First-principles data

crystal	symmetry	case	method	remark	result
SnTe$_{2}$	Fd$\bar{3}$m	-1.5% biaxial strain in the (001) plane	r2SCAN meta-GGA	doubtful: it includes the strain energy of another functional's geometry	energy relative to the unstrained structure 11.27 meV per atom
ordered In$_{0.125}$Ga$_{0.125}$Al$_{0.75}$N	Pm	+2.4% uniaxial strain along [010], other dimensions held	DFT (PBEsol)	-	energy relative to the unstrained structure 6.504 meV per atom; uniaxial stress (+ tensile, − compressive) 7.830 GPa
Ge	Ia-3	-1% biaxial strain in the (111) plane	PET-OMat-S (machine-learned potential)	-	energy relative to the unstrained structure 1.487 meV per atom; avg. in-plane stress (+ = tension) -1.136 GPa
ordered In$_{0.5}$Ga$_{0.5}$As$_{0.75}$Sb$_{0.25}$	R3m	-0.75% uniaxial strain along [0001]	GFN1-xTB (tight binding)	-	energy relative to the unstrained structure 0.370 meV per atom; uniaxial stress (+ tensile, − compressive) -0.578 GPa
YSc3InN5	Cm	+3.6% uniaxial strain along [010]	DFT-LDA	doubtful	energy relative to the unstrained structure 15.81 meV per atom
rutile VO2	P42/mnm	-0.8% biaxial strain in the (100) plane	SevenNet-0 (machine-learned potential)	-	energy relative to the unstrained structure 1.886 meV per atom; avg. in-plane stress (+ = tension) -1.305 GPa
ordered Mg$_{0.5}$Zn$_{0.5}$O	P3m1	+2.4% biaxial strain in the (0001) plane	PBE+D3(BJ)	-	energy relative to the unstrained structure 7.482 meV per atom; avg. in-plane stress (+ = tension) 3.987 GPa
ordered Ge$_{0.625}$Si$_{0.375}$	Cm	-1% uniaxial strain along [010]	Tersoff (force field)	-	energy relative to the unstrained structure 0.968 meV per atom; uniaxial stress (+ tensile, − compressive) -1.427 GPa
MoW$_{6}$	Fmmm	-1% biaxial strain in the (010) plane	PET-OMat-S (machine-learned potential)	-	energy relative to the unstrained structure 5.163 meV per atom; avg. in-plane stress (+ = tension) -5.235 GPa
WMo3S8	Cm	+2% uniaxial strain along [010], other dimensions held	PBE+D3(BJ)	-	energy relative to the unstrained structure 4.643 meV per atom; uniaxial stress (+ tensile, − compressive) 4.430 GPa
Sn3Si7	R3m	-0.75% biaxial strain in the (0001) plane	DFT-LDA	-	energy relative to the unstrained structure 1.452 meV per atom; avg. in-plane stress (+ = tension) -1.313 GPa
Ga$_{2}$MnLa	P4/mmm	-2.4% biaxial strain in the (001) plane	MACE-MPA-0 (machine-learned potential)	-	energy relative to the unstrained structure 6.119 meV per atom; avg. in-plane stress (+ = tension) -1.919 GPa
Si$_{6}$CGe$_{5}$	P3m1	+0.8% biaxial strain in the (0001) plane	PET-OMat-S (machine-learned potential)	-	energy relative to the unstrained structure 1.346 meV per atom; avg. in-plane stress (+ = tension) 1.361 GPa
ordered Hf$_{1.5}$Ti$_{0.5}$AlC	P$\bar{3}$m1	-0.75% biaxial strain in the (0001) plane	PET-OMAD-S (machine-learned potential)	-	energy relative to the unstrained structure 1.559 meV per atom; avg. in-plane stress (+ = tension) -2.135 GPa
InAu$_{2}$	Amm2	-3% biaxial strain in the (001) plane	DFT (PBE)	doubtful	energy relative to the unstrained structure 11.14 meV per atom
SnNiLaH$_{2}$	P6$_{3}$/mmc	-1.5% uniaxial strain along [0001]	PET-OMat-S (machine-learned potential)	-	energy relative to the unstrained structure 1.015 meV per atom; uniaxial stress (+ tensile, − compressive) -1.413 GPa
Al$_{7}$Co	Pmmm	+0.5% biaxial strain in the (001) plane	MEAM (force field)	-	energy relative to the unstrained structure 0.344 meV per atom; avg. in-plane stress (+ = tension) 0.719 GPa
PdPtTe$_{4}$	P2/m	+2% biaxial strain in the (001) plane	PET-MAD-S 1.6 (machine-learned potential)	-	energy relative to the unstrained structure 3.910 meV per atom; avg. in-plane stress (+ = tension) 1.225 GPa
ordered MoS$_{0.5}$Se$_{1.5}$	-	two-dimensional structure, +2.25% biaxial strain in its plane	DFT-LDA	-	energy relative to the unstrained structure 14.22 meV per atom; avg. in-plane σ$_{2D}$ (tension > 0) 3.231 N/m
Cd$_{3}$S$_{2}$Se	P3m1	+1% uniaxial strain along [0001]	MACE-MPA-0 (machine-learned potential)	-	energy relative to the unstrained structure 0.473 meV per atom; uniaxial stress (+ tensile, − compressive) 0.566 GPa
NaTa3O8	Pmmn	-2.4% uniaxial strain along [010]	DFT (PBEsol)	-	energy relative to the unstrained structure 3.185 meV per atom; uniaxial stress (+ tensile, − compressive) -2.861 GPa
Sc3InN4	C2/m	+2.25% biaxial strain in the (001) plane	PET-OMat-S (machine-learned potential)	-	energy relative to the unstrained structure 12.66 meV per atom; avg. in-plane stress (+ = tension) 7.208 GPa
ordered Hf$_{0.5}$Zr$_{0.25}$Ti$_{0.25}$O$_{2}$	C222	+1.5% biaxial strain in the (001) plane	DFT (PBEsol)	-	energy relative to the unstrained structure 3.397 meV per atom; avg. in-plane stress (+ = tension) 2.731 GPa
CrCoS$_{2}$Br$_{2}$	-	two-dimensional structure, +1% biaxial strain in its plane	PET-OMat-S (machine-learned potential)	-	energy relative to the unstrained structure 1.639 meV per atom; avg. in-plane σ$_{2D}$ (tension > 0) 0.962 N/m